ordered Hf₀.₅Zr₀.₅MoW [Imm2] by optB88-vdW (remark: doubtful: it includes the strain energy of another functional's geometry) -> formation energy referenced to the F4̄3m phases of HfZrW₄ and HfZrMo₄ 9.719 meV atom⁻¹